Simulation summary

Task: estimate the rev-vdW-DF2 with HSE06 band edges result for a molybdenum substitutional on yttrium (MoY) in rhombohedral yttrium oxide fluoride (R-3m) (using elemental reference phases for the atomic chemical potentials) (remark: not checked against measurements).
Answer: defect formation energy at mid-gap 6.79 eV and stable charge state q at midgap EF 1 e

Task: estimate the rev-vdW-DF2 with HSE06 band edges result for a silicon substitutional on zirconium (SiZr) in monoclinic zirconium(IV) oxide (P21/c) (using elemental reference phases for the atomic chemical potentials) (remark: not checked against measurements).
Answer: defect formation energy at mid-gap 4.47 eV and stable charge state q at midgap EF 0.00 e

Q: What does r2SCAN with HSE06 band edges give for Gd on La's site in hexagonal La2O3 (P-3m1) (with the pure elements as reservoirs) (remark: the guest's 4f shell is frozen; not checked against measurements)?
A: The defect formation energy at mid-gap is 0.01 eV and the stable charge state q at midgap EF is 0.00 e.

Task: estimate the r2SCAN with HSE06 band edges result for Si on O's site in α-Ga2O3 (R-3c) (with the pure elements as reservoirs) (remark: an unsure finite-size correction; not checked against measurements).
Answer: defect formation energy at mid-gap 2.64 eV and stable charge state q at midgap EF 6 e

Task: estimate the rev-vdW-DF2 with HSE06 band edges result for a strontium substitutional on carbon (SrC) in β-carborundum (using elemental reference phases for the atomic chemical potentials) (remark: not converged with the cell's size; not checked against measurements).
Answer: defect formation energy at mid-gap 9.74 eV and stable charge state q at midgap EF 2 e

Q: What does rev-vdW-DF2 with HSE06 band edges give for Mo on Ge's site in rutile GeO2 (P42/mnm) (with the pure elements as reservoirs) (remark: not checked against measurements)?
A: The defect formation energy at mid-gap is -0.68 eV and the stable charge state q at midgap EF is 1 e.

Task: estimate the rev-vdW-DF2 with HSE06 band edges result for the nickel interstitial (Ni_i) in h-boron nitride (P63/mmc) (using elemental reference phases for the atomic chemical potentials) (remark: a lower state may be missing; not checked against measurements).
Answer: defect formation energy at mid-gap 2.96 eV and stable charge state q at midgap EF 0.00 e

Task: estimate the rev-vdW-DF2 with HSE06 band edges result for Li on Si's site in β-Si3N4 (P63/m) (with the pure elements as reservoirs) (remark: an unsure finite-size correction; not checked against measurements).
Answer: defect formation energy at mid-gap 3.50 eV and stable charge state q at midgap EF -3 e

Q: What does HSE06 hybrid DFT give for an antimony substitutional on carbon (SbC) in monoclinic tetraboron carbide (Cm) (site 2a, first shell 6 × B at 1.74 Å on average, μi = μi(elemental)) (remark: not checked against measurements)?
A: The defect formation energy at mid-gap is 6.28 eV, the stable charge state q at midgap EF is 1 e, the energy of formation for net charge +1 with the electron chemical potential at the VBM is 4.38 eV and the energy of formation for net charge -1 with the electron chemical potential at the VBM is 10.17 eV.

Task: estimate the HSE06 hybrid DFT result for a phosphorus substitutional on germanium (PGe) in tetragonal GeSi3 (P-4m2) (chemically ordered alloy, elemental reservoirs (Δμi = 0 for all species)) (remark: not checked against measurements).
Answer: defect formation energy at mid-gap -0.10 eV, stable charge state q at midgap EF 1 e and energy of formation for net charge +1 with the electron chemical potential at the VBM -0.56 eV

Q: What does HSE06 hybrid DFT give for H on Se's site in monoclinic As2Se3 (P21/c) (on the 4e site with 2 As neighbours at a mean 2.41 Å, with the pure elements as reservoirs) (remark: not checked against measurements)?
A: The defect formation energy at mid-gap is 1.05 eV, the stable charge state q at midgap EF is 0.00 e, the energy of formation for net charge +1 with the electron chemical potential at the VBM is 0.11 eV, the energy of formation for net charge 0 with the electron chemical potential at the VBM is 1.05 eV and the energy of formation for net charge -1 with the electron chemical potential at the VBM is 2.17 eV.

Q: What does r2SCAN with HSE06 band edges give for a sodium substitutional on tantalum (NaTa) in B-ditantalum pentoxide (C2/c) (dopant-favourable growth limit, (Δμ_Na, Δμ_Ta) = (-3.26, -8.07) eV with respect to the elements) (remark: not checked against measurements)?
A: The defect formation energy at mid-gap is 4.13 eV.